rev-vdW-DF2 run on trigonal TiReS₄ (titanium rhenium sulfide) [No. 164], P = 1 GPa finished: magnetization M = 0.0 μB per atom